First-principles data

DFT (r2SCAN) run on Hf₂NiPdCu₂Ga₂ (space group P4̄m2, #115) finished: formation energy = -0.47 eV/atom
DFT (r2SCAN) run on CaZn₄ (space group I4/mmm, #139) finished: formation energy = -0.19 eV/atom
DFT (r2SCAN) run on MoPt₃ (space group Pmmn, #59) finished: formation energy = -0.30 eV/atom
r2SCAN+rVV10 run on ordered FrI₀.₅Br₀.₅ (space group R3̄m, #166) finished: formation energy = -1.81 eV/atom
DFT (r2SCAN) run on SmBiW₂O₉ (space group Pnma, #62) finished: formation energy = -2.50 eV/atom
DFT (r2SCAN) run on Sr₂Co₄GaSi₃ (space group P4mm, #99) finished: formation energy = -0.38 eV/atom
DFT (r2SCAN) run on Ni₄Rh₃B₄ (space group Immm, #71) finished: formation energy = -0.24 eV/atom
DFT (r2SCAN) run on La₃Ni₃Si₂ (space group Pnma, #62) finished: formation energy = -0.66 eV/atom
DFT (r2SCAN) run on W₂RuB₂ (space group Pnnm, #58) finished: formation energy = -0.32 eV/atom
r2SCAN+rVV10 run on Cs₂CoNbS₄ (space group P1̄, #2) finished: formation energy = -1.27 eV/atom
DFT (r2SCAN) run on FeNi₆Zn₂ (space group P6̄2m, #189) finished: formation energy = -0.05 eV/atom
DFT (r2SCAN) run on Ni₂CuB (space group C2/m, #12) finished: formation energy = -0.17 eV/atom